{"compound": "two hydrogen atoms substituting for one oxygen atom in a low-density amorphous InGaZnO4 model (5.53 g/cm³)", "system": "per-site values, averaged", "method": "HISS", "remark": "a learned potential made the glass; not checked against measurements", "transition level below conduction band (+2/0) [eV]": 0.02, "transition level below conduction band (+2/0, after any downhill hop at each charge) [eV]": 0.00}
{"compound": "nitrogen incorporated in place of oxygen in the amorphous In2O3 network", "system": "O site, first coordination shell in the undefected structure: 3 In at 2.09, 2.10, 2.17 Å", "method": "HSE06 (relaxed in HSE06)", "remark": "a learned potential made the glass; not checked against measurements, and a related check on crystals missed; the RPA puts such levels lower in energy; one site in one model", "transition level below conduction band (+1/-1) [eV]": 0.40}